Computed values

Within DFT (r2SCAN), Ti2Co3Sn2 [R3m, rhombohedral] is found to have a modulus of elasticity in shear of 72 GPa and a tensile modulus of 186 GPa.
Within r2SCAN+rVV10, Pd5InSe2 [I4/mmm] is found to have a modulus of elasticity in shear of 30 GPa and a tensile modulus of 78 GPa.
ScMoN2 [P6_3/mmc, hexagonal] was studied in DFT (r2SCAN), where its modulus of elasticity in shear equals 127 GPa and its tensile modulus equals 330 GPa.
Within DFT (r2SCAN), SrLaNiO4 [I4mm, tetragonal] is found to have a modulus of elasticity in shear of 81 GPa and a tensile modulus of 205 GPa.
Within DFT (r2SCAN), LaCu3Zn2 [Cmcm] is found to have a modulus of elasticity in shear of 30 GPa and a tensile modulus of 81 GPa.
Within r2SCAN+U, Cs3CaCu4(SO4)8 [P1, triclinic] is found to have a modulus of elasticity in shear of 16 GPa and a tensile modulus of 40 GPa.
Within DFT (r2SCAN), Dy2Ir2Sn [P4/mbm, tetragonal] is found to have a modulus of elasticity in shear of 39 GPa and a tensile modulus of 106 GPa.
Within r2SCAN+U, NiFeSiO4 [Pnma] is found to have a modulus of elasticity in shear of 56 GPa and a tensile modulus of 150 GPa.
HgGaAlO4 [Imma, orthorhombic] was studied in DFT (r2SCAN), where its modulus of elasticity in shear equals 56 GPa and its tensile modulus equals 153 GPa.
Within r2SCAN+rVV10, NaBaCa [Imma, orthorhombic] is found to have a modulus of elasticity in shear of 8 GPa and a tensile modulus of 20 GPa.
Zr5Rh3 [P6_3/mcm, hexagonal] was studied in DFT (r2SCAN), where its modulus of elasticity in shear equals 34 GPa and its tensile modulus equals 94 GPa.
Within r2SCAN+rVV10, Ba3Si4P6 [P2_1/m, monoclinic] is found to have a modulus of elasticity in shear of 36 GPa and a tensile modulus of 89 GPa.
Sc6In2N [Fm-3m, cubic] was studied in r2SCAN+rVV10, where its modulus of elasticity in shear equals 44 GPa and its tensile modulus equals 113 GPa.
Within r2SCAN+rVV10, Ce2BiN [P4/nmm, tetragonal] is found to have a modulus of elasticity in shear of 31 GPa and a tensile modulus of 80 GPa.
Within DFT (r2SCAN), YTi2N2 [Immm, orthorhombic] is found to have a modulus of elasticity in shear of 119 GPa and a tensile modulus of 287 GPa.
Fe8Co2Ge [C2/m, monoclinic] was studied in DFT (r2SCAN), where its modulus of elasticity in shear equals 76 GPa and its tensile modulus equals 198 GPa.
Within DFT (r2SCAN), SrCa3Ag4 [Pmm2, orthorhombic] is found to have a modulus of elasticity in shear of 15 GPa and a tensile modulus of 40 GPa.
Y24Cu7TiO48 [P1, triclinic] was studied in r2SCAN+U, where its modulus of elasticity in shear equals 67 GPa and its tensile modulus equals 175 GPa.
Ca4ZnO5 [I4, tetragonal] was studied in DFT (r2SCAN), where its modulus of elasticity in shear equals 69 GPa and its tensile modulus equals 174 GPa.
Within r2SCAN+rVV10, YAl3C3 [P6_3/mmc, hexagonal] is found to have a modulus of elasticity in shear of 147 GPa and a tensile modulus of 343 GPa.
Within r2SCAN+rVV10, TbPdIn [P-62m, hexagonal] is found to have a modulus of elasticity in shear of 31 GPa and a tensile modulus of 85 GPa.
Mg3Ag2Hg [P4/mmm] was studied in r2SCAN+rVV10, where its modulus of elasticity in shear equals 31 GPa and its tensile modulus equals 81 GPa.
Y2GaS [Cmcm, orthorhombic] was studied in DFT (r2SCAN), where its modulus of elasticity in shear equals 54 GPa and its tensile modulus equals 134 GPa.
tsumoite (BiTe) was studied in r2SCAN+D4, where its modulus of elasticity in shear equals 18 GPa and its tensile modulus equals 44 GPa.